Calculations on the (110) surface of Fe2CoGe (F-43m) (4.0 Å film) with hybrid DFT (HSE06) yield a magnetic moment per atom of 2.0 μ_B/atom.
With hybrid DFT (HSE06), we obtain for a ruthenium dopant on a lithium site in LiLa₂FeO₆ (#148) (1 out of 4) (remark: not the ground state; doubtful) a computed largest eigenvalue gap in the neighborhood of the Fermi level of 2.162 eV.
Measurements on HfSe2 (P-3m1) find a = 3.74, c = 6.14 Å (1T) and a density of 7.46 g/cm³. With r2SCAN+D3(BJ), we obtain for CdI2-type hafnium(IV) selenide a length of lattice vector a of 3.744 Å, a cell length c of 6.200 Å, a ρ of 7.424 g/cc, an average nearest-neighbor distance of 2.662 Å and an avg. distance from Hf to its 6 NNs of 2.662 Å.
With DFT (r2SCAN), we obtain for Ni substituting for Pd (site 4 of 7) in Pt5Pd7 (Cm) (1 in 21) an energy of substitution of -0.3 eV.
Calculations on Hf₂Nb₂Zn(110) surface (#139) (film thickness 7.0 Å) with PET-OMAD-S (machine-learned potential) yield a surface energy γ of 1.8 J m⁻².
With DFT-PBEsol, we obtain for Pd₃InSn₂ (#63) a frequency of the lowest Γ-point optical mode (negative values denote imaginary frequencies) of 64.67 cm⁻¹.
With hybrid DFT (HSE06), we obtain for a hafnium dopant on an yttrium site in YNi₅B₂ (#71) (1 out of 4) an electronic density of states near the Fermi level (within about 0.4 eV) of 0.327 states/eV per atom.
With BEEF-vdW, we obtain for an arsenic dopant on a selenium site (site 2 of 3) in ZrPt₂S₃Se₃ (#156) (1 out of 12) an energy of substitution of 0.7 eV.
Calculations on an arsenic dopant on an antimony site (site 3 of 4) in HgGa₄Sb₄Te (#160) (1 out of 16) with hybrid DFT (HSE06) yield a computed largest eigenvalue gap in the neighborhood of the Fermi level of 0.395 eV and a computed ε(lowest unoccupied) − ε(highest occupied) of 0.395 eV.
With DFT (r2SCAN), we obtain for a zinc dopant on an iron site in Fe₂AlGe (#123) (1 out of 16) (remark: doubtful: the cells may be in different spin or electronic states, so their differences needn't come from the stated change) a length of lattice vector a of 4.059 Å, a cell length c of 2.909 Å, an average bond length at the dopant site (8 nearest neighbors) of 2.600 Å and an atomic volume change ΔΩ/Ω_0 of 5.373 %.
Calculations on a neutral oxygen-site vacancy (site 3 of 3) in Y₂HfO₅ (#15) (supercell size: 32 atoms) with LC-ωPBE yield a computed ε(lowest unoccupied) − ε(highest occupied) of 7.076 eV.
Calculations on InGa5PAs5 (Cm) with DFT (r2SCAN) yield a ρ of 5.178 g/cc, an average nearest-neighbor distance of 2.437 Å, a length of lattice vector a of 17.59 Å, a lattice parameter b of 4.037 Å, a cell length c of 8.066 Å and a lattice parameter β (conventional cell) of 103.2 °.